At the hybrid DFT (HSE06) level, MgHgZnCdTe4 (Cm) shows a shortest bond length from Cd to its first coordination sphere of 2.810 Å and a maximum distance from Cd to its first-shell neighbors of 2.838 Å.
According to hybrid DFT (HSE06), Cd3ZnSe3Te (Pm) has a shortest bond length from Cd to its first coordination sphere of 2.660 Å and a maximum distance from Cd to its first-shell neighbors of 2.832 Å.